Calculated properties

hydroxylated α-cristobalite SiO₂(101) (single silanols, 4.9 OH/nm²), C atom (in C12H15HfO; bonded to 3 C and Hf; one of 2 alike) of the adsorbed product of the step O-Hf(MeCp)2(OMe)* + H2O → O-Hf(MeCp)2(OH)* + MeOH (earlier: Hf(MeCp)2Me(OMe) binds at O-H and loses Me as CH4), surface coverage 0.61 nm⁻² | r2SCAN ΔSCF on r2SCAN+rVV10 geometries (remark: its lab check passed, but had no case like this; the product may have lower forms) | core-level C 1s binding energy (from the vacuum level of the adsorbate-free surface, calibrated to one measured line) 290.50 eV
melt-quenched amorphous InGaZnO₄ (quench rate 3 K/ps), In atom (bonded to 5 O; to 6 O without the defect; 2.42 Å from the defect) at an O vacancy (charge +2; the missing O was bonded to 2 In, 1 Ga and 1 Zn; nearest metals Zn at 2.0 Å, In at 2.4 Å, Ga at 2.6 Å, In at 2.8 Å and Zn at 3.2 Å) | LAK on r2SCAN geometries (remark: such values missed their lab check, which had only other elements; a learned potential made the glass) | quadrupole coupling C_Q of ¹¹⁵In 253 MHz